{"compound": "Al_Hf–V_O pair at the 180° (010) DW in polar o-phase HfO₂ (Pca2_1)", "system": "Pbca-like wall with tetragonal mode reversed and polar layers in registry, q = +1, defect pair at (0, 0, 0) and (0.25, -0.25, -0.25) in the nonpolar parent cell, 3-fold coordinated O site, one pair per 53 Å² of wall, wall motion with O passing through the cation plane", "method": "HSE06 on r2SCAN+rVV10 geometries", "remark": "not checked against measurements; a well on the path isn't counted; uncorrected for its images' field, which can attract the wall", "overall energy barrier for the domain wall to pass the defect, easier direction [eV]": 1.149, "overall DW propagation barrier across the defect site (harder direction) [eV]": 1.877}
{"compound": "Ir_6 on clean ZrN(100)", "system": "most stable structure located, not reacted with the substrate", "method": "RPBE", "remark": "the same calculation in r2SCAN+rVV10 missed its lab check; the program warned about an electronic state", "Eb/n relative to isolated adatoms (positive = attractive) [eV]": 0.69, "energy to remove one atom from the cluster as an isolated adatom [eV]": 0.66, "per-atom energy with the bulk metal as zero [eV]": 1.01, "per-atom atomization energy of the supported cluster, to free atoms and the bare surface [eV]": 5.52, "energy to split into supported clusters of 4 and 2 atoms [eV]": 0.81, "energy to split into supported clusters of 3 and 3 atoms [eV]": 0.78}
{"compound": "bare TiN(100)", "system": "C atom (bonded to 3 H and C; one of 2 alike) of intact adsorbed acetone, coverage 0.86 per nm²", "method": "r2SCAN ΔSCF on r2SCAN+rVV10 geometries", "remark": "not checked against measurements", "initial-state part of the C 1s shift (relative to C bonded to 3 H and C in gaseous acetone, after adding the adsorbate-free surface's work function) [eV]": -1.19}
{"compound": "amorphous indium zinc oxide with an atomic In:Zn ratio of 1:1", "system": "O atom (bonded to 2 In and 1 Zn; 2.96 Å from the defect) at interstitial H (charge -1; as H on metal; nearest metals In at 1.8 Å, Zn at 2.3 Å, Zn at 2.6 Å, Zn at 2.7 Å and In at 3.2 Å)", "method": "LAK on r2SCAN geometries", "remark": "such values missed their lab check; a learned potential made the glass; usually not the lowest form at this charge", "¹⁷O quadrupole coupling constant (C_Q) [MHz]": 2.31}
{"compound": "Ir", "space_group": "Fm3̄m", "system": "substitutional rhenium atom", "method": "r2SCAN + defect scattering theory", "remark": "spin-orbit coupling would change it", "specific residual resistivity (dilute limit) [μΩ cm per at.%]": 1.38}
{"compound": "hcp Ti", "system": "boron hopping between interstitial positions, path: the lowest for long-range travel within one plane", "method": "DFT-PBEsol", "remark": "this method missed its lab check", "migration barrier at a hydrostatic volumetric strain of -1.5% [eV]": 0.997, "migration barrier at a hydrostatic volumetric strain of +1.5% [eV]": 1.040, "migration energy at -2% biaxial strain in the (001) plane [eV]": 0.978, "migration energy at +2% biaxial strain in the (001) plane [eV]": 0.944, "diffusion barrier for the most favourable orientation under uniaxial [100] loading, strain -1% [eV]": 0.979, "diffusion barrier for the most favourable orientation under uniaxial [100] loading, strain +1% [eV]": 0.946}
{"compound": "clean (110) surface of molybdenum", "system": "reaction SiPh(OMe)3 → SiPh(OMe)2* + OMe* (SiPh(OMe)3 = trimethoxy(phenyl)silane), simulation cell cross-section 1.12 nm²", "method": "optB88-vdW//r2SCAN+rVV10", "remark": "not checked against measurements", "reaction energy before product desorption, relative to the separated reactants, with the surface annealed [eV]": -4.33}
{"compound": "Ru(0001) with one hcp-bound O atom per four top-layer Ru atoms (2×2 periodicity)", "system": "surface Ru atom (bonded to O and 9 Ru, and to Pt of the adsorbate; 1.1 Å below the adsorbate-free surface's top heavy atom; one of 2 alike) beside the adsorbed product of the step Pt(MeCp)Me3 → Pt(MeCp)Me2* + Me*, areal coverage of 0.99 per square nanometer", "method": "RPBE ΔSCF on r2SCAN+rVV10 geometries", "remark": "its lab check passed, but had no case like this; the product may have lower forms", "EB(Ru 3d5/2) (EF = 0, calibrated to one experimental line) [eV]": 280.18, "Ru 3d5/2 BE shift from the substrate signal [eV]": 0.18}
{"compound": "wurtzite GaN with Li on 12.5% of the cation sites and Ta on 12.5% of the cation sites", "system": "stress-free, one quasi-random Ga36Li6Ta6N48 cell, single domain", "method": "DFT-HSE06", "remark": "not checked against measurements", "piezoelectric tensor component e31 [C/m²]": -0.51, "piezoelectric tensor component e15 [C/m²]": -0.18, "effective piezoelectric stress coefficient e31,f of a clamped film [C/m²]": -0.35}
{"compound": "2H-AlN", "system": "interstitial carbon, defect charge +3, electron spin 1/2, point symmetry close to C_3v", "method": "r2SCAN on HSE06 geometries", "remark": "this charge is never the stable one; a lower, rearranged state exists", "summed spin population Σρ(Al) [electrons]": 0.11, "summed spin population Σρ(C) [electrons]": 0.52, "summed spin population Σρ(N) [electrons]": 0.38}
{"compound": "two-atom system of uncharged Li and Cl in free space", "system": "lowest state identified, spin-unrestricted SCF", "method": "scalar-relativistic CCSD(T)", "remark": "less sure, as one determinant describes the pair poorly; unlike r2SCAN's", "excess of α over β electrons at an interatomic distance of 0.1 Å": 0.00}
{"compound": "cleavage of chlorine from surface-bound CH₃Cl, with CH₃ and Cl both staying adsorbed, on TaSi₂(101̄2) terminated by silicon", "method": "rev-vdW-DF2", "remark": "a structure isn't fully relaxed", "d(C–Cl) at the transition state for the bond being cleaved [Å]": 2.57, "ν_imag of the transition state (magnitude, slab frozen) [cm^-1]": 233, "transition-state net Bader charge of the adsorbate [e]": -0.54, "ZPE(TS) − ZPE(reactant state) [eV]": -0.12}
{"compound": "H/Si(110) (H-capped everywhere but the reacting site)", "system": "band of the Ge-H stretch of GeH3 bonded to Ge (one mode per cell) at the reacting site before the step GeH3* → GeH* + H2(g) (at two bonded surface atoms (Ge-GeH3 and Ge-H)), supercell cross-section 1.3 nm²", "method": "rev-vdW-DF2", "average interatomic distance in the bonds that stretch [Å]": 1.537}
{"compound": "low-density amorphous InGaZnO₄ (4.75 g/cm³)", "system": "O atom (bonded to 1 In and 3 Ga; 3.86 Å from the defect) at interstitial H (charge -1; as a hydroxyl; nearest metals Ga at 2.5 Å, Zn at 2.7 Å, In at 2.8 Å, In at 3.1 Å and In at 3.1 Å)", "method": "DFT-r2SCAN", "remark": "not checked against measurements; a learned potential made the glass; metals trap two of the electrons, and in HSE06 such forms are almost never as stable as charge +1; includes a lasting rearrangement of the glass; without the cell's charged background, about 0.2 eV higher per unit of positive charge; with the core hole its sign may differ", "initial-state O 1s core-level shift (CLS) from the mean O binding energy in the defect-free film [eV]": 0.75, "O 1s BE shift (initial state only, same atom, defective minus pristine) [eV]": -0.03}
{"compound": "gas-phase electron–SnF₃(OH) collision process yielding the SnF₂(OH)⁺ fragment ion, a neutral F atom and 2 free electrons", "method": "r2SCAN-D4//ωB97X-D3(BJ)", "remark": "not checked against measurements", "thermodynamic threshold energy at 0 K [eV]": 13.99}
{"compound": "tetragonal (P42/nmc) phase of HfO₂ doped with Er on 6.25% of cation sites, with 1.56% of the O sites vacant for charge compensation", "system": "Hf₃₀Er₂O₆₃ SQS supercell, one configuration, matched to the polar phase's (111) plane at 0% biaxial strain, own lowest-energy orientation", "method": "DFT (LDA)", "remark": "not checked against measurements; the tetragonal cell is distorted, and is tetragonal only on average", "shortest axis of the pseudocubic unit cell [Å]": 5.034, "intermediate pseudo-cubic cell parameter [Å]": 5.043, "longest pseudocubic axis [Å]": 5.098}
{"compound": "Al(C₂H₅)I₂(ads) → Al(C₂H₅)I(ads) + I(ads) on Al-terminated γ-TiAl(110)", "method": "optB88-vdW//rev-vdW-DF2", "remark": "this method puts whole depositions too far uphill", "reaction energy with each species adsorbed separately [eV]": -0.01}
{"compound": "Si-terminated IrSi(011) slab (axes b < a < c) carrying adsorbed SiH₄", "method": "detailed balance with unit sticking on optB88-vdW//rev-vdW-DF2", "remark": "the same calculation in rev-vdW-DF2 missed its lab check on binding energies; some starts fell apart, so it may be short-lived", "desorption rate constant at 200 °C, log10(k/s⁻¹)": 11.2, "desorption rate constant at 300 °C, log10(k/s⁻¹)": 11.6, "desorption rate constant at 400 °C, log10(k/s⁻¹)": 11.8}
{"compound": "aminated m-HfO₂(001) with 3.8 bridging NH₂/nm² and 3.8 bridging OH/nm²", "system": "reacted HBr (split into Br (on Hf) and H (on O)), areal coverage of 0.95 per square nanometer", "method": "r2SCAN on r2SCAN+rVV10 geometries", "remark": "the surface is metastable, as it has a lower form; other products may be lower", "change in vacuum level on adsorption (after minus before) [eV]": 0.62}
{"compound": "gas-phase dissociative electron attachment e⁻ + TeHPh → TePh⁻ + H", "method": "PBE0-D3(BJ)//ωB97X-D3(BJ)", "remark": "not checked against measurements", "thermodynamic threshold energy at 0 K [eV]": 0.51}
{"compound": "gas-phase reaction CH3CH(CH3)CH(CH3)CH3 → CH3CH(CH3)CHCH3 + CH3", "method": "a collision-limit estimate on CCSD(T)//PBE0-D3(BJ) with Lindemann falloff", "remark": "not checked against measurements", "log10 of an upper bound on the rate constant in s⁻¹ at 300 °C, in 100 Pa of N₂": -12.9}
{"compound": "a-HfO₂ between two TiN(001) contacts (5.2 extra O/nm²)", "system": "O atom (bonded to 1 Ti at 1.90 Å and 2 Hf at 1.98 to 2.38 Å; 3.0 Å from the defect's centre; 2.3 Å into the amorphous HfO2 from the electrode's outer plane) at interstitial Cl (2.3 Å into the amorphous HfO2 from the electrode's outer plane) in a stack", "method": "r2SCAN ΔSCF", "remark": "atoms' shifts narrowly missed their lab check; one small model of the interface; the stack has a lower, rebuilt form; includes a wider rearrangement of the stack; the oxide's binding energies are probably too high", "EB(O 1s) relative to EF, calibrated to one measured peak [eV]": 529.68}
{"compound": "cleavage of chlorine from surface-bound TaCl₂, with TaCl and Cl both staying adsorbed, on Al₃Ta(110) terminated by aluminum", "method": "RPBE//rev-vdW-DF2", "remark": "this method puts whole depositions too far uphill", "reaction energy with each species adsorbed separately [eV]": 0.24}
{"compound": "one C atom filling a single Al vacancy 2.1 Å beneath the Al/Ni-terminated (110) facet of NiAl", "system": "optimized geometry has C off its nominal site", "method": "rev-vdW-DF2", "remark": "metastable, as a structure with a displaced host atom lies lower", "h_C above the clean-surface top atomic plane [Å]": -1.28, "off-centre displacement of the carbon atom [Å]": 1.23, "closest carbon–nickel contact distance [Å]": 1.83, "closest carbon–aluminum contact distance [Å]": 2.14, "Bader charge of the carbon atom [e]": -1.00, "Δr_max (host atoms) [Å]": 0.42}